First-principles data

Formula, System, Theory, Remark, Mean length of the stretching bonds [Å]
(101)-oriented alpha-cristobalite SiO2 with 4.9 Q3 Si-OH surface sites per nm², "band of the Si-O stretch of OH bonded to Si (mixed with the wag of CH2 bonded to C and Ru; motion of the slab's own bonds; the higher in wavenumber of 2 such; one mode per cell) at the reacting site after the step O-H* + Ru(EtCp)(dmpd) → O-Ru(dmpd)* + EtCpH (dmpd = 2,4-dimethylpentadienyl), 1.6 nm² supercell", DFT (PBEsol), the product may have lower forms, 1.632